Simulation summary

According to DFT-HSE06, an O vacancy with added S near the interface of amorphous SiO2 on amorphous InGaZnO4 (0.3 Å into the amorphous SiO2 from interface 1) (remark: one site in one model; the passivant doesn't stay bonded at the defect; includes a wider rearrangement of the stack; an unsure charge correction; its depth differs with its charge; this method missed its lab check) has a defect level (+5/+4) above EV of a-InGaZnO4 of 0.31 eV.